r2SCAN ΔSCF on r2SCAN+rVV10 geometries run on hydroxylated (-111) face of monoclinic-phase ZrO2 bearing 4.5 bridging OH groups per square nanometer, N atom (in C10H31N5Ta; bonded to 2 C and Ta; one of 4 alike) of reacted Ta(NMe2)5 (turned into C10H31N5Ta (with H from the slab, on O)), adsorbate coverage of 0.75 per nm² (remark: not checked against measurements; other products may be lower) finished: shift of the N 1s binding energy relative to N bonded to 2 C and Ta in gaseous Ta(NMe2)5, mean over 5 alike atoms = -0.35 eV, ΔE_IS(N 1s) relative to N bonded to 2 C and Ta in gaseous Ta(NMe2)5, averaged over 5 such atoms = 0.57 eV, final-state (screening) part of the N 1s shift relative to N bonded to 2 C and Ta in gaseous Ta(NMe2)5, a mean over 5 such atoms = -0.92 eV
HSE06 ΔSCF on r2SCAN+rVV10 geometries run on HfO2(-111) (monoclinic, clean surface), N atom (in C4H10N; bonded to 2 C, and to Hf of the surface) of the adsorbed product of the step SiH2(NEt2)2 → SiH2(NEt2)* + NEt2*, adsorbate coverage of 0.76 per nm² (remark: not checked against measurements; the product may have lower forms) finished: N 1s chemical shift of binding energy relative to N bonded to 2 C and Si in free-molecule SiH2(NEt2)2 = -1.63 eV
PBEsol ΔSCF on r2SCAN+rVV10 geometries run on hydroxylated anatase TiO2(001), with 4.7 terminal OH per nm², N atom (bonded to 3 C, and to Ti of the surface) of intact adsorbed NEt3, coverage 0.78 per nm² (remark: not checked against measurements; the real surface's full reconstruction is left out; at best metastable, as a reacted form is lower) finished: core-level N 1s binding-energy shift (relative to N bonded to 3 C in gaseous NEt3) = 0.35 eV
RPBE ΔSCF on r2SCAN+rVV10 geometries run on Ru(0001) with a quarter monolayer of atomic oxygen adsorbed at hcp hollows in a (2×2) arrangement, N atom (bonded to 2 H and C, and to Ru of the surface) of intact adsorbed MeNH2, adsorbate coverage of 0.99 per nm² (remark: not checked against measurements) finished: core-level N 1s binding-energy shift (relative to N bonded to 2 H and C in gaseous MeNH2, after adding the adsorbate-free surface's work function) = -0.25 eV
PBEsol ΔSCF on HSE06 geometries run on coherently strained Al0.25Ga0.75N on GaN(0001), N atom (bonded to 4 Ga at 1.86 to 2.01 Å; 3.2 Å from the defect's centre; 6.1 Å into the GaN from the interface at the N face (000-1) of GaN) at an N vacancy (charge +3; 6.2 Å into the GaN from the interface at the N face (000-1) of GaN) in a stack (remark: atoms' shifts narrowly missed their lab check; one small model of the interface; the alloy is an ordered stand-in) finished: N 1s binding energy shift referenced to the average in the interior of defect-free GaN = 1.13 eV, initial-state part of ΔE_B(N 1s) w.r.t. the mean E_B of interior sites in GaN with the defect absent = 1.27 eV, N 1s CLS, final-state term (zero at the mean line inside defect-free GaN) = -0.14 eV
r2SCAN ΔSCF on r2SCAN+rVV10 geometries run on clean C54 TiSi2(001) surface, N atom (bonded to 2 C and Si; one of 3 alike) of intact adsorbed SiH(NMe2)3, adsorbate coverage of 0.64 per nm² (remark: not checked against measurements; the thin slab distorts; the surface is metastable, as it has a lower form; the hole is probably overscreened in this small cell) finished: N 1s CLS (ref.: N bonded to 2 C and Si in SiH(NMe2)3 gas, WF of adsorbate-free surface added) = -0.56 eV, final-state (screening) part of the N 1s shift (relative to N bonded to 2 C and Si in gaseous SiH(NMe2)3, after adding the adsorbate-free surface's work function) = -1.60 eV
PBEsol ΔSCF on r2SCAN+rVV10 geometries run on clean Si-Co-Si trilayer-terminated CoSi2(111), N atom (bonded to 2 C and Zr, and to Si of the surface; one of 3 alike) of intact adsorbed ZrCp(NMe2)3, adsorbate coverage of 0.91 per nm² (remark: not checked against measurements; partly dissociated, with a bond stretched by over 18%) finished: core-level N 1s binding-energy shift (relative to N bonded to 2 C and Zr in gaseous ZrCp(NMe2)3, a mean over 3 such atoms, after adding the adsorbate-free surface's work function) = 1.24 eV
PBEsol ΔSCF on r2SCAN+rVV10 geometries run on clean, distorted cubic TaN(100) surface, N atom (bonded to H, C and N, and to Ta of the surface) of intact adsorbed benzotriazole, adsorbate coverage of 0.65 per nm² (remark: not checked against measurements; the thin slab distorts; the surface is metastable, as it has a lower form; the slab is probably too thin, so it may be 0.4 eV off) finished: core-level N 1s binding-energy shift (relative to N bonded to H, C and N in gaseous benzotriazole, after adding the adsorbate-free surface's work function) = -2.69 eV
PBEsol ΔSCF on r2SCAN+rVV10 geometries run on dried amorphous SiO2, with strained, exposed Si and 1.4 free OH per nm², N atom (in C2H6N; bonded to 2 C, and to Si of the surface) of reacted ZrCp(NMe2)3 (split into C9H17N2Zr (on O) and C2H6N (on Si)), coverage 0.69 per nm² (remark: not checked against measurements; one small patch, and a learned potential made the glass; the surface is metastable, as it has a lower form; other products may be lower) finished: ΔE_B N 1s relative to ZrCp(NMe2)3 in the gas phase, N with 2 C and Zr neighbours, averaged over 3 atoms = 1.28 eV
all-electron r2SCAN ΔSCF on r2SCAN+rVV10 geometries run on gaseous butylamine (BuNH2), N atom (bonded to 2 H and C), isolated gas-phase molecule finished: ΔBE(N 1s) vs. gas-phase NH3 (reference N bonded to 3 H) = -0.76 eV
r2SCAN ΔSCF on r2SCAN+rVV10 geometries run on p(2×1)-O/Mo(110) (0.5 ML, threefold hollow), N atom (in C3H8N; bonded to 2 C, and to 2 Mo of the surface) of reacted Hf(NEtMe)4 (split into C9H24HfN3 (on Mo and O) and C3H8N (on Mo)), adsorbate coverage of 0.55 per nm² (remark: not checked against measurements; other products may be lower) finished: core-level N 1s binding-energy shift (relative to N bonded to 2 C and Hf in gaseous Hf(NEtMe)4, after adding the adsorbate-free surface's work function) = 0.42 eV, initial-state part of the N 1s shift (relative to N bonded to 2 C and Hf in gaseous Hf(NEtMe)4, after adding the adsorbate-free surface's work function) = 2.76 eV, final-state (screening) part of the N 1s shift (relative to N bonded to 2 C and Hf in gaseous Hf(NEtMe)4, after adding the adsorbate-free surface's work function) = -2.34 eV
r2SCAN ΔSCF on r2SCAN+rVV10 geometries run on bare Pt(111), N atom (bonded to 3 H, and to Pt of the surface) of intact adsorbed NH3, coverage 0.94 per nm² (remark: not checked against measurements) finished: work-function-corrected N 1s binding energy shift vs. N with 3 bonded H neighbours in NH3 vapour (Φ of the adsorbate-free surface added) = 0.36 eV, initial-state N 1s binding energy shift (vs. N bound to 3 H in gaseous NH3, work function of the adsorbate-free surface added) = 4.06 eV, final-state (FS) term of the N 1s CLS (ref. N bound to 3 H in NH3 gas, adsorbate-free surface WF added) = -3.70 eV
HSE06 ΔSCF on r2SCAN+rVV10 geometries run on (2×1)-reconstructed Ge(100) surface with one Ge–OH and one Ge–H per dimer, all Ge–OH on the same side of the row, N atom (in C8H25HfN4; bonded to 2 C and Hf, and to Ge of the surface) of reacted Hf(NMe2)4 (turned into C8H26HfN4O (with H2O from the slab, on Ge and O)), adsorbate coverage of 0.78 per nm² (remark: not checked against measurements; other products may be lower) finished: N 1s ΔBE (ref.: N bound to 2 C and 1 Hf in gaseous Hf[N(CH3)2]4) = 0.36 eV
PBEsol ΔSCF on r2SCAN geometries run on A-type La2O3, Al-N pair (Al(La)–N(O)), charge -1, on the O site with 4 La at 2.37 to 2.45 Å, atom: N with 1 Al at 1.86 Å and 3 La at 2.42 to 2.51 Å, part of the defect (remark: such values missed their lab check) finished: N 1s binding energy minus that of nitrogen substituting for oxygen in charge state -1 = 0.17 eV
r2SCAN ΔSCF on HSE06 geometries run on slab of GaN with SiO2-covered polar faces, N atom (bonded to 1 Si at 1.77 Å and 3 Ga at 1.93 to 2.00 Å; bonded to the added Si; 1.6 Å into the GaN from the interface at the Ga face (0001) of GaN) at a Ga dangling bond (backed by three N) with Si in place of the Ga (charge +1; spin moment 1 μB; 0.9 Å into the GaN from the interface at the Ga face (0001) of GaN) in a stack (remark: atoms' shifts narrowly missed their lab check; one small model of the interface; the mean of any spin-split line) finished: N 1s core-level shift relative to the same atom in the defect-free structure = 1.12 eV
r2SCAN ΔSCF on HSE06 geometries run on SiO2 on Si3N4, N atom (bonded to 3 Si at 1.73 to 1.85 Å; 2.6 Å from the defect's centre; 1.1 Å into the amorphous Si3N4 from the interface) at an O vacancy (charge 0; 0.4 Å into the amorphous SiO2 from the interface) in a stack (remark: atoms' shifts narrowly missed their lab check; one small model of the interface) finished: core-level shift (CLS) of N 1s from its mean binding energy inside the pristine (defect-free) amorphous Si3N4 = 0.59 eV